We ran LDA on β-MoB [Cmcm] (-0.5% biaxial strain in the (100) plane) and found that its D(E) averaged from about 0.2 eV below to about 0.2 eV above EF is 0.460 states/eV per atom and its mean carrier speed at the Fermi energy is 5.661 10⁵ m/s.

When Sb2Te3 [R-3m] (+1.5% biaxial strain in the (10-10) plane) is calculated with r²SCAN+D4, the D(E) averaged from about 0.2 eV below to about 0.2 eV above EF is 0.261 states/eV per atom.

When Co4NiCu3 [R-3m] (5 GPa) is calculated with PBEsol, the D(E) averaged from about 0.2 eV below to about 0.2 eV above EF is 1.032 states/eV per atom, the spin polarisation in the vicinity of the Fermi level is -70.34 % and the highest spin moment of any atom is 1.622 Bohr magnetons.

We ran PBEsol on YLaAl4 [F-43m] and found that its D(E) averaged from about 0.2 eV below to about 0.2 eV above EF is 0.673 states/eV per atom, its Voigt–Reuss–Hill shear modulus is 52.03 GPa, its isotropic Young's modulus in the Voigt–Reuss–Hill (VRH) scheme is 127.2 GPa, its elastic stiffness coefficient c11 is 153.6 GPa, its elastic stiffness coefficient c12 is 37.80 GPa and its elastic stiffness coefficient c44 is 48.44 GPa.

When LaPdAuSn2 [P4/nmm] is calculated with HSE06, the D(E) averaged from about 0.2 eV below to about 0.2 eV above EF is 0.299 states/eV per atom.

We ran LDA on Mg2Sc6O [Fm-3m] (at 1.5 GPa) and found that its D(E) averaged from about 0.2 eV below to about 0.2 eV above EF is 1.052 states/eV per atom.

We ran HSE06 on Mn4FePtNi4 [P4mm] and found that its D(E) averaged from about 0.2 eV below to about 0.2 eV above EF is 0.189 states/eV per atom, its spin polarisation in the vicinity of the Fermi level is 23.50 % and its highest spin moment of any atom is 4.068 Bohr magnetons.

When TiSnPtTe6 [R3] is calculated with rev-vdW-DF2, the D(E) averaged from about 0.2 eV below to about 0.2 eV above EF is 0.702 states/eV per atom.

When YRh2B2C [I4/mmm] (5 GPa) is calculated with HSE06, the D(E) averaged from about 0.2 eV below to about 0.2 eV above EF is 0.214 states/eV per atom.

When Mn5Fe2Pt3 [P4/mmm] is calculated with OFR2, the D(E) averaged from about 0.2 eV below to about 0.2 eV above EF is 0.623 states/eV per atom, the spin polarisation in the vicinity of the Fermi level is 50.27 % and the highest spin moment of any atom is 3.763 Bohr magnetons.

We ran PBEsol on inverse Heusler Mn2CoGe [F-43m] (-2.25% biaxial strain parallel to (001), zero out-of-plane strain) and found that its D(E) averaged from about 0.2 eV below to about 0.2 eV above EF is 0.800 states/eV per atom, its mean carrier speed at the Fermi energy is 1.266 10⁵ m/s, its spin polarisation in the vicinity of the Fermi level is 96.97 %, its highest spin moment of any atom is 2.524 Bohr magnetons, its magnetocrystalline anisotropy energy (MAE, easy axis positive) is 0.018 meV per atom and its volumetric magnetocrystalline anisotropy Kmc (positive for easy axis, negative for easy plane) is 0.262 MJ/m³.

We ran rMS-RPBEl on TiPtGe [P4/nmm] (+2.25% biaxial strain in the (001) plane) and found that its D(E) averaged from about 0.2 eV below to about 0.2 eV above EF is 0.357 states/eV per atom, its elastic strain energy is 8.324 meV per atom and its avg. in-plane stress (+ = tension) is 4.575 GPa.

When WCrFe [Imma] is calculated with r²SCAN, the D(E) averaged from about 0.2 eV below to about 0.2 eV above EF is 1.081 states/eV per atom.

When CuCN2 [R-3m] (uniaxial strain ∥ [0001]: -3%) is calculated with PBEsol, the D(E) averaged from about 0.2 eV below to about 0.2 eV above EF is 0.471 states/eV per atom, the mean carrier speed at the Fermi energy is 4.020 10⁵ m/s, the elastic strain energy is 8.261 meV per atom and the tension-positive uniaxial stress is -8.749 GPa.

In experiments on Fe0.5Ni0.5 (alloy, Fm-3m), the ordered moment is 2.6 μB (for Fe, neutron diffraction and magnetometry). When L10 NiFe is calculated with PBEsol, the D(E) averaged from about 0.2 eV below to about 0.2 eV above EF is 0.645 states/eV per atom, the mean carrier speed at the Fermi energy is 4.546 10⁵ m/s, the spin polarisation in the vicinity of the Fermi level is -31.03 % and the highest spin moment of any atom is 2.534 Bohr magnetons.

When Zr2PdAg3Al2 [P3m1] is calculated with r²SCAN, the D(E) averaged from about 0.2 eV below to about 0.2 eV above EF is 0.468 states/eV per atom.

When Ti2VRuN4 [P-6m2] (on the lattice of Ti2ZrRuN4) is calculated with LDA, the D(E) averaged from about 0.2 eV below to about 0.2 eV above EF is 0.523 states/eV per atom.

We ran PBEsol on Sc4S3 [Cmmm] (-4.5% biaxial strain parallel to (001), zero out-of-plane strain) and found that its D(E) averaged from about 0.2 eV below to about 0.2 eV above EF is 0.412 states/eV per atom, its elastic strain energy is 60.95 meV per atom and its avg. in-plane stress (+ = tension) is -12.73 GPa.

We ran r²SCAN on NbRu5Si4 [P4/mmm] and found that its D(E) averaged from about 0.2 eV below to about 0.2 eV above EF is 0.353 states/eV per atom.

When Pt5Ag3 [Amm2] (-1% biaxial strain in the (001) plane) is calculated with PBEsol, the D(E) averaged from about 0.2 eV below to about 0.2 eV above EF is 0.785 states/eV per atom, the elastic strain energy is 3.101 meV per atom and the avg. in-plane stress (+ = tension) is -3.208 GPa.

We ran r²SCAN+SOC on ordered LaGe0.25Si0.75 [Pmm2] and found that its D(E) averaged from about 0.2 eV below to about 0.2 eV above EF is 0.853 states/eV per atom.

We ran HSE06 on YScS [P4/nmm] and found that its D(E) averaged from about 0.2 eV below to about 0.2 eV above EF is 0.410 states/eV per atom.

We ran r²SCAN on CaCu4In2Sn [R-3m] and found that its D(E) averaged from about 0.2 eV below to about 0.2 eV above EF is 0.369 states/eV per atom.

When RhCo3 [P-6m2] (+0.5% uniaxial strain along [0001]) is calculated with r²SCAN+rVV10, the D(E) averaged from about 0.2 eV below to about 0.2 eV above EF is 0.780 states/eV per atom, the mean carrier speed at the Fermi energy is 3.887 10⁵ m/s, the spin polarisation in the vicinity of the Fermi level is -60.62 % and the highest spin moment of any atom is 1.926 Bohr magnetons.

We ran TM on IrRh6Cd [P4/mmm] (keeping the IrRh6Zn lattice) (remark: doubtful: the average over energy may be far from the value at the Fermi level itself, and can even change the other way) and found that its D(E) averaged from about 0.2 eV below to about 0.2 eV above EF is 0.979 states/eV per atom.

We ran HISS+SOC on LuNi4Ga2Al [R-3m] ((10-10) in-plane biaxial strain of -1%) and found that its D(E) averaged from about 0.2 eV below to about 0.2 eV above EF is 0.345 states/eV per atom.

When V3In [P4/mmm] (keeping the Nb3In lattice) is calculated with rev-vdW-DF2, the D(E) averaged from about 0.2 eV below to about 0.2 eV above EF is 1.454 states/eV per atom and the mean carrier speed at the Fermi energy is 1.664 10⁵ m/s.

We ran r²SCAN on PtSn4-type IrSn4 ((010) in-plane biaxial strain of -2.4%) (remark: doubtful) and found that its D(E) averaged from about 0.2 eV below to about 0.2 eV above EF is 0.289 states/eV per atom.

When SnTiMoS6 [P3m1] (on the lattice of SnZrMoS6) is calculated with r²SCAN+rVV10, the D(E) averaged from about 0.2 eV below to about 0.2 eV above EF is 0.259 states/eV per atom.

When Ag2CuS2 [P21/c] is calculated with rMS-RPBEl, the D(E) averaged from about 0.2 eV below to about 0.2 eV above EF is 0.380 states/eV per atom.

When LaZrN2 [R-3m] (+2.25% biaxial strain parallel to (0001), zero out-of-plane strain) is calculated with rev-vdW-DF2, the D(E) averaged from about 0.2 eV below to about 0.2 eV above EF is 0.280 states/eV per atom, the mean carrier speed at the Fermi energy is 7.145 10⁵ m/s, the elastic strain energy is 17.39 meV per atom and the avg. in-plane stress (+ = tension) is 8.302 GPa.

We ran WC on HfFeSb [P63mc] and found that its D(E) averaged from about 0.2 eV below to about 0.2 eV above EF is 0.701 states/eV per atom, its spin polarisation in the vicinity of the Fermi level is -79.15 %, its highest spin moment of any atom is 0.924 Bohr magnetons, its magnetocrystalline anisotropy energy (MAE, easy axis positive) is -0.043 meV per atom, its volumetric magnetocrystalline anisotropy Kmc (positive for easy axis, negative for easy plane) is -0.398 MJ/m³ and its orbital part of the moment on the most strongly magnetic element is 0.052 Bohr magnetons.